We ran r2SCAN+rVV10 on the (010) surface of Ga2AlAsSe3 (space group Cm) (ending in Ga2AlAsSe3 over Ga2AlAsSe3) and found that its outer atoms move out from slab middle (Al) is -0.45 Å and its outer atoms move out from slab middle (As) is 0.28 Å.
When a (1 0 3)-oriented surface of Hf₂Au (space group I4/mmm, no. 139) (Hf₂Au-terminated, with Hf₂Au beneath) is calculated with r2SCAN, the outer atoms move out from slab middle (Hf) is -0.02 Å and the outer atoms move out from slab middle (Au) is -0.16 Å.
When a (1 0 1̄)-oriented surface of CaNiH₃BP₂O₁₀ (space group C2/c, no. 15) (terminated by O (out of 3 O), with PO, H, 2 O (out of 3 O) and O beneath) is calculated with r2SCAN+U, the outer atoms move out from slab middle (O) is 0.00 Å.
We ran r2SCAN on a (1 0 2)-oriented surface of TmBi₂O₄Cl (space group P4/mmm, no. 123) (O-terminated, with O and Bi beneath) and found that its outer atoms move out from slab middle (O) is -0.24 Å.
When the (001) surface of YPtZn (space group Pnma) (ending in Zn over Pt) is calculated with r2SCAN, the outer atoms move out from slab middle (Zn) is -0.07 Å.
We ran r2SCAN+U on the (010) surface of CoNbO4 (space group C2/m) (ending in CoNbO4 over CoNbO4) and found that its outer atoms move out from slab middle (Co) is -0.05 Å and its outer atoms move out from slab middle (Nb) is -0.10 Å.
When a (0 0 1)-oriented surface of BiSb₇Te₁₂ (space group C2/m, no. 12) (terminated by 8 Te, with BiSb₇ beneath) is calculated with r2SCAN+rVV10, the outer atoms move out from slab middle (Te) is -0.01 Å.
When a (0 1 1̄)-oriented surface of C₁₈H₃₆La₂O₁₈S₆ (space group P1̄, no. 2) (terminated by H (out of CH₂), with O, H (out of H₂S), a half layer of H, HS (out of H₂S), CH (out of CH₂) and CO beneath) is calculated with r2SCAN+rVV10, the outer atoms move out from slab middle (H) is 0.06 Å.
We ran r2SCAN on the (001) surface of SrEr2S4 (space group Pnma) (ending in S over S and Sr) and found that its outer atoms move out from slab middle (S) is -0.05 Å.
When a (1 1 0)-oriented surface of zinc blende copper(I) chloride (space group F4̄3m, no. 216) (terminated by a half layer of CuCl, with CuCl beneath) is calculated with r2SCAN, the outer atoms move out from slab middle (Cu) is -0.90 Å and the outer atoms move out from slab middle (Cl) is 0.19 Å.
We ran r2SCAN on a (0 0 1)-oriented surface of Y₃Zn₄Ga₄ (space group Immm, no. 71) (Ga-terminated, with 2 Zn beneath) and found that its outer atoms move out from slab middle (Ga) is -0.21 Å.
We ran r2SCAN on a (1 0 0)-oriented surface of γ-TiCu (terminated by a half layer of TiCu, with TiCu beneath) and found that its outer atoms move out from slab middle (Ti) is -0.17 Å and its outer atoms move out from slab middle (Cu) is -0.16 Å.